First-principles data

| Compound | Space group | Theory | DOS near E_F (about ±0.4 eV) [states/eV per atom] |
|---|---|---|---|
| Ni2InBi | #187 | r2SCAN+SOC | 0.595 |